Simulation summary

Compound; Symmetry; Method; Net magnetic moment [μB/atom]
CrRhNi2; I-4m2; r²SCAN; 0.00